compound; symmetry; system; functional; remark; result
MnAl5; P2_1/m; -; DFT-LDA; -; density of electronic states g(E) within roughly 0.4 eV on either side of the Fermi level 0.574 states/eV per atom
Pt7Cu; Fm-3m; Sc substituting for Pt (next to 12 Pt), 1 in 28; GGA-PBEsol; -; density of electronic states g(E) within roughly 0.4 eV on either side of the Fermi level 1.066 states/eV per atom
HfTa3N6; P2_1/m; neutral missing tantalum atom (site 3 of 3), 40-site supercell; HSE; -; density of electronic states g(E) within roughly 0.4 eV on either side of the Fermi level 0.097 states/eV per atom
Zr6FeAs2; P-62m; -; r²SCAN+rVV10; -; density of electronic states g(E) within roughly 0.4 eV on either side of the Fermi level 0.863 states/eV per atom
PtCuAl6; Pmmm; -; MVS; doubtful; density of electronic states g(E) within roughly 0.4 eV on either side of the Fermi level 0.331 states/eV per atom
Sr2HfPt4Ge3; C222; platinum-site iridium (site 1 of 3), substituted fraction x = 1/12; GGA-PBEsol; -; density of electronic states g(E) within roughly 0.4 eV on either side of the Fermi level 0.539 states/eV per atom
TaSn3S7Se; P3m1; Nb substituting for Ta, 1 in 4; r²SCAN+D3(BJ); -; density of electronic states g(E) within roughly 0.4 eV on either side of the Fermi level 0.184 states/eV per atom
Bi2Pd; Fm-3m; -; r²SCAN; -; density of electronic states g(E) within roughly 0.4 eV on either side of the Fermi level 0.372 states/eV per atom
W2IrCo; P4/mmm; neutral Co vacancy, 32-atom cell; r²SCAN; -; density of electronic states g(E) within roughly 0.4 eV on either side of the Fermi level 0.589 states/eV per atom
AlB2-type HfB2; P6/mmm; boron-site bromine, substituted fraction x = 1/16; GGA-PBEsol; -; density of electronic states g(E) within roughly 0.4 eV on either side of the Fermi level 0.273 states/eV per atom
Sr3Ni4Sb4; I-42m; -; HISS; -; density of electronic states g(E) within roughly 0.4 eV on either side of the Fermi level 0.357 states/eV per atom
AgBi3Te4; I4/mmm; -; OFR2; -; density of electronic states g(E) within roughly 0.4 eV on either side of the Fermi level 0.509 states/eV per atom
beta1-Cu3Al; Fm-3m; -; SCAN+rVV10; -; density of electronic states g(E) within roughly 0.4 eV on either side of the Fermi level 0.264 states/eV per atom
Ta3MoAsP3; Amm2; neutral As interstitial, 24-atom cell; r²SCAN+SOC; doubtful: the average over energy may be far from the value at the Fermi level itself, and can even change the other way; density of electronic states g(E) within roughly 0.4 eV on either side of the Fermi level 0.380 states/eV per atom
LaInAl; Pnma; indium-site thallium, 12.5% Tl doping; vdW-DF-cx; -; density of electronic states g(E) within roughly 0.4 eV on either side of the Fermi level 0.690 states/eV per atom
D022 NbAl3; I4/mmm; Ag substituting for Al (site 1 of 2), 1 in 27; r²SCAN; -; density of electronic states g(E) within roughly 0.4 eV on either side of the Fermi level 0.258 states/eV per atom
TaWSSe3; P-3m1; neutral tungsten antisite on the tantalum site, 36-site supercell; r²SCAN; -; density of electronic states g(E) within roughly 0.4 eV on either side of the Fermi level 0.309 states/eV per atom
Ta4Co7Ag; R-3m; neutral missing tantalum atom (next to 3 Ag, 9 Co and 4 Ta), 36-site supercell; r²SCAN+rVV10; -; "density of electronic states g(E) within roughly 0.4 eV on either side of the Fermi level 1.026 states/eV per atom; spin polarisation in the vicinity of the Fermi level -6.47 %; net spin magnetisation per cell 33.98 Bohr magnetons; largest single-site spin moment (m_max) 1.704 Bohr magnetons"
Lu6PS4; Cmcm; -; GGA-PBEsol; -; density of electronic states g(E) within roughly 0.4 eV on either side of the Fermi level 0.508 states/eV per atom
Sn3Ge4; P1; tin-site manganese (site 2 of 6), substituted fraction x = 1/12; GGA-PBEsol; -; "density of electronic states g(E) within roughly 0.4 eV on either side of the Fermi level 0.182 states/eV per atom; spin polarisation in the vicinity of the Fermi level 11.55 %; net spin magnetisation per cell 3.443 Bohr magnetons; largest single-site spin moment (m_max) 3.386 Bohr magnetons"
NbMoS4; -; isolated sheet, at an in-plane biaxial strain of +4%; rev-vdW-DF2; -; density of electronic states g(E) within roughly 0.4 eV on either side of the Fermi level 0.512 states/eV per atom
Au3Cu4; Fmmm; -; DFT-LDA; -; density of electronic states g(E) within roughly 0.4 eV on either side of the Fermi level 0.279 states/eV per atom
MnFe2PtNi12; I4/mmm; neutral N interstitial, 32-atom cell; r²SCAN+rVV10; -; "density of electronic states g(E) within roughly 0.4 eV on either side of the Fermi level 0.750 states/eV per atom; spin polarisation in the vicinity of the Fermi level -55.09 %; net spin magnetisation per cell 36.33 Bohr magnetons; largest single-site spin moment (m_max) 3.734 Bohr magnetons"
Nb3Rh; Pm-3n; Hf substituting for Nb, 1 in 24; r²SCAN; -; density of electronic states g(E) within roughly 0.4 eV on either side of the Fermi level 0.783 states/eV per atom